Simulation summary

r2SCAN0 gives magnesium germanium phosphide [Cm, No. 8] (remark: doubtful: it includes the strain energy of another functional's geometry) an energy relative to the I-42d order of 177.2 meV/atom.

SOGGA gives NiGaSe₂ [Amm2, No. 38] (remark: doubtful: it includes the strain energy of another functional's geometry) an energy relative to the I-42d order of 11.10 meV/atom.

r²SCAN predicts that ordered Ga₀.₅Al₀.₅Bi [Aem2, No. 39] (remark: doubtful: it includes the strain energy of another functional's geometry) has an energy relative to the I-42d order of -0.525 meV/atom.

r2SCAN0 predicts that zinc tin arsenide [Amm2, No. 38] (remark: doubtful: it includes the strain energy of another functional's geometry) has an energy relative to the I-42d order of 56.56 meV/atom.